Crystal & Case & Theory & Remark & Result \\
\hline
a-SiCN:H (39 at.% H, Si$_{36}$N$_{22}$C$_{28}$H$_{54}$) & reaction Si-CH3 + H2S → Si-SH + CH4 of one molecule with one Si-CH3 bond, in the activated complex, from one site chosen for its low-lying saddle point, scissile bond 1.88 Å, target Si with a first shell of 1 N and 3 C, leaving C with 3 H and 1 Si at 106°, 112° and 116° to the scissile bond & r2SCAN+rVV10 & the glass is a bond-switching model & attacked-Si Bader charge 2.76 e; Bader charge on the leaving C atom -0.41 e; net Bader charge on the reacting molecule's S -0.56 e; AIM charge on the hydrogen atom being transferred 0.13 e \\
porous OSG (SiCOH) with CH3/Si = 2/3 (Si$_{27}$C$_{18}$O$_{45}$H$_{54}$ cell) & reaction Si-CH3 + HF → Si-F + CH4 of one molecule with one Si-CH3 bond, at the top of the barrier for cleaving one typical 1.84 Å bond between the attacked Si center with 3 O and 1 C ligands and a leaving C connected to 3 H and 1 Si at 110, 111 and 112 degrees to that bond & r2SCAN+rVV10 & the glass is a bond-switching model & attacked-Si Bader charge 3.20 e; Bader charge on the leaving C atom -0.68 e; net Bader charge on the reacting molecule's F -0.79 e; AIM charge on the hydrogen atom being transferred 0.48 e \\